First-principles data

CuSc₂Hf in P4/mmm, no. 123; PBEsol; density of states within about 0.4 eV of the Fermi level 1.109 states/eV per atom
Hf2Fe2Ir2AlGa in P-4m2, 1 + 1 superlattice; PBEsol; density of states within about 0.4 eV of the Fermi level 0.295 states/eV per atom